Computed values

PBEsol on r2SCAN geometries run on Ru_Nb substitutional defect in amorphous NbN, arithmetic mean over sites (remark: not checked against measurements; a learned potential made the glass; the electronic state varies in some hops; sites were chosen for an easy hop of the host's atom) finished: vacancy-mediated migration barrier into an adjacent Nb vacancy = 1.22 eV, difference in vacancy-mediated diffusion activation energy from Nb self-diffusion, taken as barrier difference less vacancy binding energy = -0.26 eV
PBEsol run on (Mg, Ti) co-doped layered hexagonal AlN with 8.33% Mg and 8.33% Ti on the cation sites, layers held flat, -3% biaxial strain relative to the wurtzite phase's (0001) plane, one Al40Mg4Ti4N48 SQS cell (remark: not checked against measurements) finished: relative energy with respect to the wurtzite film = 526.2 meV per formula unit
r2SCAN + Boltzmann transport with a constant mean free path run on PbZnBa [P6_3/mmc, No. 194], geometry optimized at the r²SCAN level (remark: this method missed its lab check; so anisotropic that a polycrystal's value can lie far from the mean) finished: Hall carrier density at 295 K from the absolute value of the average Hall coefficient = 0.113 ×10²² cm⁻³, Hall mobility at 295 K divided by the mean free path in nm = 4.43 cm²/(V s)
HSE06 run on AlZr3N [Cmcm, No. 63], structure optimized with r2SCAN, axes chosen so that b > c > a finished: Fermi velocity averaged over the Fermi surface = 5.45 ×10⁵ m/s
RPBE run on O vacancy close to the interface between SiO2 and 4H-SiC(11-20), 0.0 Å into the amorphous SiO2 from interface 1, total charge 0, reaction: Si-Si + H2O → Si-OH + H-Si (remark: one path at one site in one model; an end point may not be fully relaxed; may include a change elsewhere in the stack; not checked against measurements) finished: forward activation energy = 1.22 eV, barrier height for the reverse reaction = 1.39 eV, energy difference between final and initial states, E_f − E_i = -0.17 eV
ωB97M-V//ωB97X-D3(BJ) run on gaseous CH3CH2CHCH2CHCH2 (remark: not checked against measurements) finished: electron affinity (adiabatic) = 0.16 eV
RPBE//rev-vdW-DF2 run on CH3OH adsorbate on Ni-terminated δ-Ni2Si(100) (lattice axes b < a < c) (remark: the same calculation in rev-vdW-DF2 missed its lab check on binding energies) finished: Gibbs adsorption energy within the harmonic approximation at 200 °C and 10 Pa = 0.85 eV, Gibbs adsorption energy within the harmonic approximation at 300 °C and 10 Pa = 1.09 eV, Gibbs adsorption energy within the harmonic approximation at 400 °C and 10 Pa = 1.31 eV
LAK on r2SCAN geometries run on amorphous indium-gallium oxide (1:2 In:Ga), O atom (bonded to 1 In and 3 Ga at 1.87 to 2.29 Å), melt-quench model no. 1, without defects (remark: such values missed their lab check; a learned potential made the glass) finished: NQCC C_Q for ¹⁷O = -2.72 MHz
r2SCAN-D4//ωB97X-D3(BJ) run on the gas-phase dissociative electron attachment e⁻ + InMe2(Me-amd) → InMe2⁻ + Me-amd, Me-amd: N,N'-dimethylacetamidinato (remark: not checked against measurements) finished: 0 K thermochemical threshold energy = 2.22 eV
RPBE//rev-vdW-DF2 run on HCOOH_ads on cobalt (0001) (remark: the same calculation in rev-vdW-DF2 missed its lab check) finished: adsorption energy (negative values indicate binding) = -0.04 eV, formation energy relative to H2O(g), CH4(g) and H2(g) = 2.09 eV
scalar-relativistic MP2 run on free pair of neutral molybdenum and platinum atoms, energies in the center-of-mass system, collision at zero impact parameter, lowest state found (remark: not checked against measurements; lacks spin-orbit coupling, which matters here; far from CCSD(T), as second order isn't enough) finished: distance of closest approach r_0 at E = 1 eV = 1.741 Å, distance of closest approach r_0 at E = 3 eV = 1.689 Å, distance of closest approach r_0 at E = 10 eV = 1.575 Å
HSE06 run on bixbyite In2O3 [Ia-3, No. 206], N–Si defect pair (N_{O}–Si_{In}), charge +1, spin 1/2, on the In site with 6 O at a mean 2.19 Å, about C1 symmetry, nucleus: N with 3 In at 2.08 to 2.14 Å, part of the defect and with the most spin (remark: this charge is never the stable one) finished: ¹⁴N Fermi contact hyperfine constant = 30.5 MHz, ¹⁴N anisotropic hyperfine constant b (A∥ = a + 2b) = 40.3 MHz, ¹⁴N quadrupole coupling constant e²qQ/h = 4.35 MHz, η_Q = 0.02, spin-up minus spin-down electron count in the atom's Voronoi cell = 0.910 electrons, integrated s spin density inside the atomic PAW sphere = 0.022 electrons
a collision-limit estimate on r2SCAN-D4//PBE0-D3(BJ) run on gas-phase reaction Cr(acnac)3 → Cr(acnac)2 + acnac, acnac: 4-methylamino-3-penten-2-onato (remark: not checked against measurements) finished: log10 k_∞ (s⁻¹), upper bound, 200 °C = -14.0, log10 k_∞ (s⁻¹), upper bound, 300 °C = -7.7, log10 k_∞ (s⁻¹), upper bound, 400 °C = -3.3
scalar-relativistic CCSD(T) run on free pair of neutral titanium and indium atoms, lowest-lying state found, measured from the free-atom dissociation limit (remark: not checked against measurements) finished: pair potential V(r) at r = 0.3 Å = 7172.5 eV, pair potential V(r) at r = 0.35 Å = 4829.4 eV, pair potential V(r) at r = 0.4 Å = 3383.3 eV, pair potential V(r) at r = 0.45 Å = 2447.2 eV, pair potential V(r) at r = 0.5 Å = 1821.6 eV, pair potential V(r) at r = 0.6 Å = 1029.7 eV
r2SCAN+rVV10 run on AlN(10-10) surface with every top-layer Al capped by one NH2 and every top-layer N capped by one H, reaction N-AlMe2* + N2H4 → N-AlMe(NHNH2)* + CH4 (co-reactant's ligand exchange; following N-H* + AlMe3 → N-AlMe2* + CH4; the grafted Al is bonded to one N and one NH2 of the surface), 0.93 nm² surface cell finished: Al–N distance for the bond formed in the reaction, in the product = 1.80 Å, H–N distance for the bond formed in the reaction, in the product = 1.02 Å
LDA run on polar orthorhombic (Pca21) HfO2 with uncompensated vacancies on 1.56% of the O sites, (111) film at -2% biaxial strain, Hf32O63 cell, single domain, axis 1 the long one and 3 along the polarization as counted from fluorite (remark: not checked against measurements) finished: elastic constant C11 = 468 GPa, elastic constant C22 = 425 GPa, elastic constant C33 = 382 GPa, elastic constant C23 = 147 GPa, elastic constant C13 = 156 GPa, elastic constant C12 = 204 GPa
PBEsol on r2SCAN+rVV10 geometries run on perovskite SrTiO3 with 1 La for Sr and 1 Al for Ti in 4 formula units, lowest arrangement found, (001) film at 0% biaxial strain, space group P1, pseudocubic axes a ≤ b (remark: not checked against measurements; for one orientation of the dopants) finished: average a-axis dynamical effective charge of oxygen = -2.90 e, average Born effective charge of O along the b axis = -2.97 e, mean Born effective charge Z*_cc of O = -2.97 e
scalar-relativistic LDA run on free pair of neutral nitrogen and sulfur atoms, CM-frame energies, classical scattering off the repulsive wall of the lowest electronic state found (remark: not checked against measurements) finished: diffusion cross section at 100 eV = 1.97 Å², diffusion cross section at 300 eV = 1.08 Å², diffusion cross section at 1000 eV = 0.443 Å², diffusion cross section at 3000 eV = 0.173 Å²
r2SCAN-D4//rev-vdW-DF2 run on sublimation 1/4 Zn4(C5H9O)4(Et)4(s) → ZnC7H14O(g) (C5H9O has SMILES [O-]C1CCCC1), P21 molecular crystal, primitive cell of 2 formula units (remark: the same calculation in rev-vdW-DF2 missed its lab check on differences between like compounds) finished: static sublimation energy without vibrational contributions = 175.4 kJ mol⁻¹, enthalpy of sublimation at 298 K, estimated as the static sublimation energy minus 2RT = 170.4 kJ mol⁻¹
r2SCAN+rVV10 run on ruthenium cluster (n = 2) on a monolayer MoS2 support, most stable flat-lying geometry finished: min. d(Ru–Ru), intracluster = 2.74 Å, closest contact with a surface S atom = 2.14 Å, overall charge state of the cluster from Bader charge analysis = 0.62 e, net spin magnetization of the cluster by Hirshfeld partitioning = 1.6 Bohr magnetons, E_adh (vs. isolated cluster at its as-adsorbed geometry, positive if bound) = 4.66 eV
PBE0-D3(BJ) run on gas-phase reaction Cu(iPr-fmd) → Cu + iPr-fmd, iPr-fmd: N,N'-diisopropylformamidinato (remark: not checked against measurements) finished: bond dissociation enthalpy at 298 K = 247.4 kJ mol⁻¹, entropy change of the reaction at 298 K and 1 bar = 142 J/(mol K)
a mean-field microkinetic model on optB88-vdW//rev-vdW-DF2 (worse than guessing on published processes) run on thermal ALD of Rh on Rh(111) using Rh(Me-amd)(CO)2 and O3, doses: 10 Pa for 2 s then 100 Pa for 10 s, with 5 s purges, Me-amd: N,N'-dimethylacetamidinate (remark: this model missed its lab check; the model has no sink for the precursor's carbon, so any that stays limits growth; unlimited, CVD-like growth from an endless supply of gas, with solid C favoured) finished: net GPC (Rh, 400 °C) = 37 atoms/nm²
HSE06 ΔSCF on r2SCAN geometries run on amorphous In-Ga-Zn oxide (In:Ga:Zn = 1:3:2), O atom (neighbours Ga at 1.93 Å (which has 4 O), Ga at 1.96 Å (3 O), Ga at 2.01 Å (4 O), In at 2.41 Å (5 O); 2.36 Å from the defect) at an O vacancy (charge 0; the missing O was bonded to 3 Ga; nearest metals Ga at 1.4 Å, Ga at 1.7 Å, Ga at 2.1 Å, Ga at 3.5 Å and Ga at 3.5 Å) (remark: not checked against measurements; a learned potential made the glass) finished: ΔE_B(O 1s) with respect to the pristine-film O average = 0.86 eV
RPBE run on substitutional Cu on the Ni site at the Σ3 (112)[1-10] symmetric tilt grain boundary of CsCl-type NiAl, solute coverage of one atom per 0.80 nm² (remark: not checked against measurements) finished: minimum segregation energy over all sites, relative to a substitutional site in bulk NiAl (negative if bound) = -0.13 eV
r2SCAN on r2SCAN+rVV10 geometries run on hydroxylated α-Al2O3(0001) termination with 15.3 μ-OH/nm², Zr atom (in C4H12N2Zr; bonded to 2 N, and to 3 O of the surface) of the adsorbed product of the step O-H* + O-Zr(NMe2)3* → (O)2Zr(NMe2)2* + HNMe2 (earlier: Zr(NMe2)4 binds at O-H and loses NMe2 as HNMe2), adsorption density 0.73 nm⁻² (remark: the product may have lower forms) finished: atoms-in-molecules (AIM) charge on Zr in the ground state = 2.53 e, Bader charge of Zr with the core hole (hole charge included) = 2.52 e, adsorbate Bader electron gain in the core-hole state (overstates charge transfer) = 0.49
r2SCAN+rVV10 run on clean W(110), MoCl5 adsorbed on a full inhibitor layer of HCOOH (bound by HCOOH → CHO2* + ½ H2; 7.4 per nm²), 1.48 nm² supercell (remark: not checked against measurements) finished: molecular adsorption energy (negative if bound) = -1.99 eV
rev-vdW-DF2 on r2SCAN+rVV10 geometries run on amorphous SiO2 network averaging 1/6 OH group per Si atom (model stoichiometry Si36O75H6), one H2 molecule, lowest-energy site in one cell, centered 2.58 Å from the nearest atom of the pristine glass, shortest H–H contact 2.48 Å (remark: not checked against measurements; the glass is a bond-switching model) finished: solution energy E_sol (gas-phase reference, negative = bound) = -0.13 eV
r2SCAN run on Al2Cu [I4/mcm, No. 140], interstitial O diffusion, O at the maximum of the energy profile for [001] diffusion, neighboring 3 Al finished: lower vibrational energy ħω of O perpendicular to the migration path (host atoms fixed) = 43 meV, ħω of O (stiffer of two modes perpendicular to the path, fixed host) = 89 meV
PBE0-D3(BJ)//ωB97X-D3(BJ) run on gas-phase dissociative ionization e⁻ + InMeBr2 → InBr2 + CH3⁺ + 2 e⁻ (remark: not checked against measurements) finished: 0 K thermochemical threshold energy = 12.48 eV
r2SCAN (VASP) run on GaP [F-43m, No. 216], Si substituting for P at the (111) coherent twin boundary, rotational twin, charge state -1 finished: Q_Bader(Si), site nearest the fault plane = -0.1 e, minimum Si–Ga separation for the site nearest the fault plane = 2.351 Å, Si off-site displacement (site nearest the fault plane) = 0.00 Å, QTAIM charge of Si at a site remote from the fault = -0.1 e, shortest nearest-neighbour distance d(Si–Ga) at a site remote from the fault = 2.350 Å, off-center displacement of Si far from the fault = 0.00 Å
rev-vdW-DF2//r2SCAN+rVV10 run on clean Ru(0001), isopropoxodimethylaluminium adsorbed on a full inhibitor layer of bis(dimethylamino)dimethylsilane (bound by SiMe2(NMe2)2 → SiC6H17N2* + ½ H2; 1.9 per nm²), 1.57 nm² supercell (remark: not checked against measurements) finished: molecular adsorption energy (negative if bound) = -1.04 eV
B2GP-PLYP-D3(BJ)//ωB97X-D3(BJ) run on loss of PF3 from Rh(CO)(PF3) to give Rh(CO) in the gas phase (remark: not checked against measurements) finished: bond dissociation energy (BDE) at 0 K = 1.64 eV